DFT results

* N on O's site in amorphous InGaZnO4, at an O site originally bonded to Ga at 1.85 Å, Ga at 1.86 Å, Zn at 2.11 Å, Fermi level at the conduction band minimum, against ½N2 and ½O2: HSE06 hybrid DFT (remark: a learned potential made the glass; not checked against measurements, and a related check on crystals missed; a single hole may be bound too weakly; one site in one model) formation energy (charge 0) 4.53 eV
* baddeleyite-type hafnia, Sc$_{\mathrm{Hf}}$, direction-averaged, defect charge -1, carrier-phonon scattering not included: r2SCAN + T-matrix and Boltzmann transport (remark: this method missed its lab check on dopants that give free carriers; the defect's scattering is probably a little low; the host's anharmonic force constants fit less well than usual) lattice thermal conductivity at 300 K (1e17 defects/cm³) 13.0 W/(m K), lattice thermal conductivity at 300 K (1e18 defects/cm³) 13.0 W/(m K), lattice thermal conductivity at 300 K (1e19 defects/cm³) 12.9 W/(m K), lattice thermal conductivity at 300 K (1e20 defects/cm³) 12.2 W/(m K), lattice thermal conductivity at 300 K (1e21 defects/cm³) 8.93 W/(m K)